Computed values

MACE-MPA-0 (machine-learned potential) gives MnNiCo6 (space group P4/mmm) a VRH shear modulus G of 90.87 GPa, an E_VRH of 230.2 GPa, a single-crystal elastic constant C11 of 239.7 GPa, a single-crystal elastic constant C12 of 135.3 GPa, a single-crystal elastic constant C13 of 124.2 GPa and a single-crystal elastic constant C33 of 235.0 GPa. PBEsol predicts that trigonal SnSi3C4 (space group P3m1) (+1.5% (0001) biaxial strain) has a lowest zone-center optical phonon frequency (negative if imaginary) of 115.2 cm-1 and a mean electronic dielectric constant ε∞ of 7.912.